Calculated properties

crystal	space group	system	functional	remark	result
Ba3Se2Po	P-3m1, #164	-	optB88-vdW	-	theoretical smallest direct gap 1.917 eV
LaY3Lu4O12	Pm, #6	-	MACE-MPA-0 (machine-learned potential)	-	formation energy -3.72 eV/atom
MgScPtAu	F-43m	(110) surface, 6.9 Å film	GGA-PBEsol	-	work function 3.98 eV
Pt2CuZn (11-20)	R-3m, #166	6.9 Å thin film	r²SCAN+SOC	doubtful: it includes the strain energy of another functional's geometry	surface energy 1.80 J/m2